{"compound": "Ta", "space_group": "Im-3m", "system": "under a constant hydrostatic pressure of 8 GPa, in shear on (112) along [-1-11], other stresses relaxed, stress and strain counted from the hydrostatic state", "method": "r²SCAN", "remark": "past the first instability in r2SCAN", "minimum eigenvalue of the acoustic tensor at 17.5% shear strain [GPa]": 8.5}